r2SCAN gives Mo3Rh2Cu3 (space group R32) a DOS near E$_F$ (about ±0.2 eV) of 0.735 states/eV per atom, a Hill-averaged shear modulus G$_H$ of 78.82 GPa, a VRH Young's modulus of 211.1 GPa, an elastic stiffness constant C$_{11}$ of 338.0 GPa, an elastic stiffness constant C$_{12}$ of 150.6 GPa and an elastic stiffness constant C$_{13}$ of 167.2 GPa.

HLE17 gives tetragonal HfNi$_2$As$_2$ (space group No. 139) a DOS near E$_F$ (about ±0.2 eV) of 0.504 states/eV per atom.